amorphous In-Ga oxide (In:Ga = 1:2), Ga atom (with a share of the trapped electrons; neighbours O at 1.88, 1.99, 2.03 and 2.08 Å; nearest metal In at 2.74 Å; 1.72 Å from the defect) at an O vacancy (charge 0; the missing O was bonded to 1 In and 2 Ga; nearest metals In at 1.6 Å, Ga at 1.7 Å, Ga at 2.4 Å, Ga at 3.2 Å and Ga at 3.7 Å); r2SCAN (remark: such values missed their lab check; a learned potential made the glass); ⁷¹Ga quadrupolar coupling constant C_Q: -14.4 MHz; electric-field-gradient (EFG) asymmetry η: 0.68
amorphous Ga-Zn mixed oxide with a molar Ga-to-Zn ratio of 5:1, Ga atom (neighbours O at 1.89, 1.95, 1.95, 1.99 and 2.02 Å; nearest metal Ga at 2.92 Å; 1.82 Å from the defect) at an O vacancy (charge +2; the missing O was bonded to 3 Ga; nearest metals Ga at 1.8 Å, Ga at 1.9 Å, Ga at 2.6 Å, Ga at 3.2 Å and Ga at 3.3 Å); HSE06 on r2SCAN geometries (remark: such values missed their lab check; a learned potential made the glass; includes a lasting rearrangement of the glass); ⁷¹Ga quadrupolar coupling constant C_Q: 30.1 MHz; electric-field-gradient (EFG) asymmetry η: 0.59